According to r2SCAN-D4//ωB97X-D3(BJ), RuF2(NH2) → RuF(NH2) + F (gas phase) (remark: not checked against measurements; a ground state's spin is unsure) has a bond dissociation energy at 0 K of 4.13 eV. According to CCSD(T)//ωB97X-D3(BJ), the gas-phase dissociation YCl2(OEt) → YCl2 + OEt (remark: not checked against measurements; a structure keeps a stray imaginary mode) has a bond dissociation energy at 0 K of 5.16 eV. At the r2SCAN-D4//ωB97X-D3(BJ) level, gas-phase Sb(SH)$_{3}$ fragmentation yielding Sb(SH)$_{2}$ and SH (remark: not checked against measurements) shows a bond dissociation energy at 0 K of 2.48 eV. At the CCSD(T)//ωB97X-D3(BJ) level, the gas-phase dissociation AlMe2(NH3) → AlMe2 + NH3 (remark: not checked against measurements) shows a bond dissociation energy at 0 K of 0.87 eV. At the ωB97M-V//ωB97X-D3(BJ) level, the gas-phase dissociation P(SH)3 → P(SH)2 + SH (remark: not checked against measurements) shows a bond dissociation energy at 0 K of 2.62 eV. At the PBE0-D3(BJ)//ωB97X-D3(BJ) level, the gas-phase dissociation Si(OMe)3(OCH2CF3) → Si(OMe)2(OCH2CF3) + OCH3 (remark: not checked against measurements) shows a bond dissociation energy at 0 K of 5.04 eV. According to ωB97M-V//ωB97X-D3(BJ), the gas-phase dissociation GaMe(hfac) → GaMe + hfac (hfac: hexafluoroacetylacetonato) (remark: not checked against measurements) has a bond dissociation energy at 0 K of 3.24 eV. At the PBE0-D3(BJ)//ωB97X-D3(BJ) level, the gas-phase dissociation SiMeF2 → SiMeF + F (remark: not checked against measurements) shows a bond dissociation energy at 0 K of 5.21 eV. According to PBE0-D3(BJ)//ωB97X-D3(BJ), IrCl3(NH2) → IrCl3 + NH2 (gas phase) (remark: not checked against measurements) has a bond dissociation energy at 0 K of 2.59 eV. According to ωB97M-V//ωB97X-D3(BJ), the gas-phase dissociation Fe(CO)4(NCMe) → Fe(CO)4 + MeCN (NCMe: acetonitrile) (remark: not checked against measurements; the double hybrid and the other functionals disagree; a ground state's spin is unsure) has a bond dissociation energy at 0 K of 0.85 eV. According to PBE0-D3(BJ)//ωB97X-D3(BJ), the gas-phase dissociation PtMe(cod) → Pt(cod) + CH3 (cod: 1,5-cyclooctadiene) (remark: not checked against measurements) has a bond dissociation energy at 0 K of 2.71 eV. At the r2SCAN-D4//ωB97X-D3(BJ) level, the gas-phase dissociation CuCp(thf) → Cu(thf) + Cp (thf: tetrahydrofuran) (remark: not checked against measurements) shows a bond dissociation energy at 0 K of 3.08 eV. According to B2GP-PLYP-D3(BJ)//ωB97X-D3(BJ), the gas-phase dissociation ZrCpBr → ZrBr + Cp (remark: not checked against measurements; a ground state's spin is unsure) has a bond dissociation energy at 0 K of 5.22 eV. According to PBE0-D3(BJ)//ωB97X-D3(BJ), the gas-phase dissociation SnEtCl → SnEt + Cl (remark: not checked against measurements) has a bond dissociation energy at 0 K of 3.98 eV. At the CCSD(T)//ωB97X-D3(BJ) level, the gas-phase dissociation Mo(O)HCl → MoOCl + H (remark: not checked against measurements; some of this molecule's thresholds have a large triples correction) shows a bond dissociation energy at 0 K of 2.90 eV. At the CCSD(T)//ωB97X-D3(BJ) level, gas-phase SeH(SiH$_{3}$) fragmentation yielding SeH and SiH$_{3}$ (remark: not checked against measurements) shows a bond dissociation energy at 0 K of 3.19 eV. According to B2GP-PLYP-D3(BJ)//ωB97X-D3(BJ), gas-phase MoH(CO)$_{2}$ fragmentation yielding MoH(CO) and CO (remark: not checked against measurements) has a bond dissociation energy at 0 K of 2.07 eV. According to ωB97M-V//ωB97X-D3(BJ), the gas-phase dissociation GaMeEt → GaEt + CH3 (remark: not checked against measurements) has a bond dissociation energy at 0 K of 1.43 eV. At the ωB97M-V//ωB97X-D3(BJ) level, gas-phase MnI(CO)$_{3}$ fragmentation yielding MnI(CO)$_{2}$ and CO (remark: not checked against measurements; a ground state's spin is unsure) shows a bond dissociation energy at 0 K of 0.51 eV. According to B2GP-PLYP-D3(BJ)//ωB97X-D3(BJ), AlH$_{3}$(C$_{2}$H$_{4}$) → AlH$_{2}$(C$_{2}$H$_{4}$) + H (gas phase) (remark: not checked against measurements) has a bond dissociation energy at 0 K of 2.79 eV. According to PBE0-D3(BJ)//ωB97X-D3(BJ), the gas-phase dissociation RuI2(CO) → RuI2 + CO (remark: not checked against measurements) has a bond dissociation energy at 0 K of 1.73 eV. According to PBE0-D3(BJ)//ωB97X-D3(BJ), TiH$_{3}$Cl → TiH$_{2}$Cl + H (gas phase) (remark: not checked against measurements) has a bond dissociation energy at 0 K of 2.16 eV. At the ωB97M-V//ωB97X-D3(BJ) level, gas-phase IrCl(NH$_{2}$) fragmentation yielding IrCl and NH$_{2}$ (remark: not checked against measurements; a ground state's spin is unsure) shows a bond dissociation energy at 0 K of 3.37 eV. According to r2SCAN-D4//ωB97X-D3(BJ), PtOCl → PtCl + O (gas phase) (remark: not checked against measurements; a ground state's spin is unsure) has a bond dissociation energy at 0 K of 4.75 eV.